[PBEsol] (100)-oriented O3VY surface [Pnma], t_film = 11.2 Å: density of states within about 0.2 eV of the Fermi level = 0.502 states/eV per atom, spin polarisation near the Fermi level = 99.98 %, largest spin moment on one atom = 1.521 μB
[PBEsol] HgMgTe4Zn2 [Pm]: density = 5.857 g/cm³, mean distance to the nearest neighbour = 2.664 Å, lattice constant a = 6.250 Å, lattice constant b = 4.417 Å, lattice constant c = 8.893 Å, β of the conventional cell = 90.07 °
[HSE12s] Ag7Cu2 [C2/m], (100) surface, 8.6 Å film: density of states within about 0.2 eV of the Fermi level = 0.242 states/eV per atom
[LDA] Zr2NbCN2 [I4/mmm], (001) surface, 13.7 Å film: work function = 2.5 eV
[r²SCAN+D3(BJ)] (010)-oriented Al2Ga3NP4 surface [Cm], t_film = 7.5 Å (remark: doubtful: it includes the strain energy of another functional's geometry): surface energy = 1.0 J/m2
[PBEsol] ordered Hf0.25Zr0.75Re2 [P3m1]: formation energy = -0.4 eV/atom
[PBEsol] (101)-oriented Ga2InSn surface [P4/nmm], t_film = 8.2 Å: theoretical band gap = 0.0 eV
[PBEsol] (110)-oriented Ni3Ti5 surface [P4/mmm], t_film = 10.5 Å: density of states within about 0.2 eV of the Fermi level = 1.233 states/eV per atom